{"formula": "CrSi2-type tantalum digermanide", "measured": "density 11.28 g/cm³ (CrSi2 type, pycnometric)", "xc": "r²SCAN", "ρ [g/cm^3]": 11.26, "decomposition energy ΔEd (compound minus competing phases) [meV/atom]": 26, "energy of cohesion [eV per atom]": 5.44, "electronic density of states at the Fermi level N(EF) [per eV per atom]": 0.39}
{"formula": "orthorhombic K3LuB2O6", "sg": "Pnnm", "xc": "r²SCAN", "ρ [g/cm^3]": 3.97, "decomposition energy ΔEd (compound minus competing phases) [meV/atom]": -39, "energy of cohesion [eV per atom]": 5.72}
{"formula": "tetragonal thallium(I) perrhenate", "measured": "TlReO4 (phase not stated): density 6.89 g/cm³", "xc": "r²SCAN", "ρ [g/cm^3]": 6.90, "decomposition energy ΔEd (compound minus competing phases) [meV/atom]": -171, "energy of cohesion [eV per atom]": 5.16}
{"formula": "trigonal BCN", "sg": "P3m1", "measured": "BCN (hexagonal): density 2.237 g/cm³ (powder, X-ray density, sample 2 of 3, X-ray diffraction)", "xc": "r²SCAN", "ρ [g/cm^3]": 3.50, "energy of cohesion [eV per atom]": 6.95}
{"formula": "tetragonal Li2TeCl6", "sg": "P4_2/mnm", "xc": "r2SCAN+rVV10", "ρ [g/cm^3]": 2.86, "decomposition energy ΔEd (compound minus competing phases) [meV/atom]": 32, "energy of cohesion [eV per atom]": 2.87}
{"formula": "Th", "sg": "Fm-3m", "measured": "density 11.7 g/cm³ (cubic, 298 K), cohesive energy 5.926 eV per atom", "xc": "r2SCAN+rVV10", "ρ [g/cm^3]": 12.30, "energy of cohesion [eV per atom]": 6.36, "electronic density of states at the Fermi level N(EF) [per eV per atom]": 1.123}
{"formula": "tetragonal InNbTi2", "sg": "P4_2/mmc", "xc": "r2SCAN+rVV10", "ρ [g/cm^3]": 6.98, "decomposition energy ΔEd (compound minus competing phases) [meV/atom]": 73, "energy of cohesion [eV per atom]": 4.95, "electronic density of states at the Fermi level N(EF) [per eV per atom]": 1.19}
{"formula": "cubic IrBaP", "sg": "P2_13", "xc": "r2SCAN+rVV10", "ρ [g/cm^3]": 8.82, "decomposition energy ΔEd (compound minus competing phases) [meV/atom]": -145, "energy of cohesion [eV per atom]": 5.54, "electronic density of states at the Fermi level N(EF) [per eV per atom]": 0.28}